DFT results

Task: estimate the r2SCAN meta-GGA result for the (100) surface of ZrGe (space group Pnma) (ending in Ge over Zr).
Answer: surface energy 2.14 J/m2

Q: What does r2SCAN+U give for a (0001)-oriented BaNi2(PO4)2 surface (space group R-3, no. 148) (terminated by half a layer of Ba, with O beneath)?
A: The empty surface states below conduction bottom is 0.11 eV and the tensile surface stress averaged over directions is -0.3 N/m.

Task: estimate the r2SCAN meta-GGA result for a (20-23)-oriented ErZnTl surface (space group P6_3/mmc, no. 194) (Zn-terminated, with Er beneath).
Answer: work function 3.84 eV

Q: What does r2SCAN meta-GGA give for a (104)-oriented Ba2CuF6 surface (space group I4/mmm, no. 139) (terminated by 1.5 F (out of CuF6), with Ba, CuF4.5 (out of CuF6) and Ba beneath, from the bulk band edges)?
A: The electron affinity is 4.69 eV.

Q: What does r2SCAN+rVV10 with HSE06 band edges give for an Al-on-Zn substitution (AlZn) in stannite Cu2ZnSiTe4 (space group I-42m, no. 121) (under the most favorable growth conditions for the defect) (remark: further charges may be stable)?
A: The formation energy with Fermi level at valence band top (charge +1) is 0.17 eV and the formation energy with Fermi level at valence band top (charge 0) is 1.19 eV.

Task: estimate the r2SCAN+U result for a (131)-oriented LiLa4NiO8 surface (space group Cmmm, no. 65) (terminated by half a layer of O, with 2 La beneath, from the bulk band edges).
Answer: electron affinity 3.57 eV

Task: estimate the HSE06 hybrid DFT result for the Al–Ga complex (AlZn–GaZn) in IGZO (space group P2/m, no. 10) (long-range-ordered alloy).
Answer: binding energy (positive if they attract) (Al_Zn(+1) + Ga_Zn(+1) → Al_Zn–Ga_Zn(+2)) -0.42 eV

Q: What does r2SCAN with HSE06 band edges give for an Al-on-Cu antisite (AlCu) in CuAlGeS4 (space group I-4, no. 82)?
A: The unpaired electrons (charge +2) is 0.00, the unpaired electrons (charge +1) is 1, the unpaired electrons (charge 0) is 0.00, the unpaired electrons (charge -1) is 1 and the unpaired electrons (charge -2) is 0.00.

Q: What does r2SCAN with HSE06 band edges give for a F-on-O substitution (FO) in double perovskite barium indium tantalate (remark: further charges may be stable)?
A: The zero phonon line (hole capture at charge 0) is 4.82 eV, the relaxation energy (hole capture at charge 0) is 1.04 eV, the mean phonon energy (hole capture at charge 0) is 81 meV, the lower bound on the Huang Rhys factor (hole capture at charge 0) is 12.8, the classical barrier to nonradiative capture (hole capture at charge 0) is 3.42 eV and the emission peak if radiative (hole capture at charge 0) is 3.78 eV.

Task: estimate the r2SCAN with HSE06 band edges result for a missing Pb atom (VPb) in Rb2Li14Pb3O14 (space group Immm, no. 71) (Wyckoff 4i, x = 0, y = 0, z = 0.23, growth conditions giving the defect its lowest formation energy).
Answer: formation energy with Fermi level at valence band top (charge -3) 12.12 eV and formation energy with Fermi level at valence band top (charge -4) 15.63 eV

Q: What does r2SCAN+U give for Sr2La2Cr3MoO12 (space group C2/m, no. 12)?
A: The formation energy is -2.96 eV/atom.

Q: What does PBE0 give for the Mg–Si complex (MgHf–SiHf) in hafnium oxide (space group Pca2_1, no. 29)?
A: The binding energy (positive if they attract) (Mg_Hf(-2) + Si_Hf(0) → Mg_Hf–Si_Hf(-2)) is 0.36 eV and the binding energy (positive if they attract) (Mg_Hf(-2) + Si_Hf(-1) → Mg_Hf–Si_Hf(-3)) is 0.18 eV.